Simulation summary

Calculations on the (0001) surface of Lu in P63/mmc (10.9 Å film) with PBE yield a mean distance to the nearest neighbour of 3.369 Å, a distance between the film's outermost nuclei of 8.152 Å and a shortest distance between two atoms of 3.369 Å.